Calculated properties

Q: What does DFT-r2SCAN give for interstitial H near the interface of SiO2 on relaxed Si0.25Ge0.75(001) (5.7 Å into the amorphous SiO2 from interface 2, bonded to 1 O at charge +1, bonded to 1 Si at charge -1) (remark: one site in one model; shallow levels aren't counted; its depth differs with its charge)?
A: The stable charge from the valence band maximum to the conduction band minimum of Si₀.₂₅Ge₀.₇₅ is -1 e.